Y2Ga2I5Cl3 in P1
functional: HSE06
theoretical VBM–CBM gap: 2.49 eV

potassium zinc phosphide (KZnP), slab cut parallel to the (11-20) plane, roughly 10 angstroms thick, using the ordered phase's crystallographic axes, outermost potassium atoms replaced by rubidium
functional: PBEsol
theoretical VBM–CBM gap: 1.06 eV

indium aluminum antimonide (In2AlSb3) in Pmmn
functional: LDA
theoretical VBM–CBM gap: 0.00 eV

Hg2SeTe in Pmn2_1, (110) slab, 12.0 Å thick layer
functional: LAK
theoretical VBM–CBM gap: 1.45 eV

Mg-Pd-Zn compound Mg3PdZn in C2/m
functional: PBEsol
theoretical VBM–CBM gap: 0.00 eV

BaLaPd2Sb2 in P-3m1
functional: HSE06
theoretical VBM–CBM gap: 0.00 eV

potassium sodium antimonide (KNa2Sb) in Fm-3m, (110) slab, 13.6 Å thick layer
functional: HISS
theoretical VBM–CBM gap: 1.14 eV
measured: KNa2Sb (cubic, AlCu2Mn type, Fm-3m): band gap 1.0 eV (p-type)

Rh-Co-Ni compound RhCo2Ni in P4mm
functional: r2SCAN
theoretical VBM–CBM gap: 0.00 eV

LaPd4Sn2 in I4/mcm, (101) surface, 14.6 Å film
functional: HISS
theoretical VBM–CBM gap: 0.00 eV

Mg-Ir compound MgIr4 in I4/m, (110) slab, 4.3 Å thick layer
functional: PBEsol
theoretical VBM–CBM gap: 0.00 eV

SrAs in Immm, (100) surface, 6.9 Å film
functional: HISS
theoretical VBM–CBM gap: 0.41 eV

scandium gold silicide (ScAu2Si) in Cmcm
functional: HISS
theoretical VBM–CBM gap: 0.00 eV

Zr-Zn-Al compound Zr2ZnAl, slab cut parallel to the (100) plane, ~11 Å thick ({110} of the parent tetragonal lattice)
functional: HSE12s
theoretical VBM–CBM gap: 0.00 eV

Ba4Ru4As3PF4 in I4mm
functional: PBEsol
theoretical VBM–CBM gap: 0.00 eV

CaZnTeO5 in C2/c
functional: HISS+SOC
theoretical VBM–CBM gap: 4.87 eV

Nb3WCN3 in P3m1, (11-20) slab, 4.4 Å thick layer
functional: PBEsol
theoretical VBM–CBM gap: 0.00 eV

Fe-Pt-Ni compound FePtNi2 in Pm
functional: PBEsol
theoretical VBM–CBM gap: 0.00 eV

BaSr4Ca8 in C2/m, (110) surface, 15.5 Å film
functional: HISS
theoretical VBM–CBM gap: 0.00 eV

GdNiAl in P-62m, (10-10) surface, 17.7 Å film
functional: HSE06
theoretical VBM–CBM gap: 0.00 eV

Ta5Mo in P4/mmm
functional: HSE06
theoretical VBM–CBM gap: 0.00 eV

Ba-Ca-Zn-Bi compound BaCaZnBi2 in Cmc2_1, (100) slab, 9.5 Å thick layer
functional: HSE06
theoretical VBM–CBM gap: 0.74 eV

Co4Se4BrCl3 in P1
functional: rev-vdW-DF2
theoretical VBM–CBM gap: 0.54 eV

vanadium aluminum nitride (V2AlN) in R-3m
functional: PBEsol+DMFT
theoretical VBM–CBM gap: 0.00 eV

TiPd in P4/mmm, (110) surface, 9.9 Å film
functional: HISS
theoretical VBM–CBM gap: 0.00 eV

RuFeIrSi in F-43m
functional: vdW-DF-cx
theoretical VBM–CBM gap: 0.00 eV

gallium tin telluride (Ga2SnTe) in I-42d, (110) slab, 8.7 Å thick layer
functional: HSE06
theoretical VBM–CBM gap: 0.94 eV

calcium manganese phosphide (Ca5MnP4) in Cm, (010) slab, 6.1 Å thick layer
functional: HSE12s
remark: not the ground state
theoretical VBM–CBM gap: 0.00 eV

MgLa2IrRh2Ga4 in I212121
functional: r2SCAN
theoretical VBM–CBM gap: 0.00 eV

potassium sodium thallium oxide (KNaTl2O2) in Cm, (010) slab, 7.1 Å thick layer
functional: HSE06
theoretical VBM–CBM gap: 2.20 eV

TiCo2P2 in P-3m1, (11-20) surface, 5.4 Å film
functional: PBEsol
theoretical VBM–CBM gap: 0.00 eV

magnesium copper phosphide (Mg2Cu3P) in P6_3/mmc
functional: HISS
theoretical VBM–CBM gap: 0.00 eV

Sr-Mg-Zn compound SrMgZn in P-6m2, (11-20) slab, 4.8 Å thick layer
functional: HSE06
theoretical VBM–CBM gap: 0.00 eV